Calculated properties

Task: estimate the LAK with a full core hole on r2SCAN geometries result for an O atom (neighbours Zn at 1.87 Å (which has 4 O), In at 2.00 Å (4 O), In at 2.16 Å (6 O)) in amorphous InGaZnO4 of low density (5.24 g/cm³) (defect-free, quenched sample 7, 1 eV broadening, energy scale calibrated to ZnO's measured peak) (remark: not checked against measurements; a learned potential made the glass).
Answer: O K-edge absorption cross section at the 1st of 4 peaks 0.48 Mb, O K-edge XANES peak height (absolute cross section, 2nd of 4 peaks) 0.86 Mb, O K-edge XAS peak height (absolute cross section, 3rd of 4 peaks) 0.70 Mb and peak absorption cross section σ_peak at the oxygen K edge (4th peak out of 4) 0.40 Mb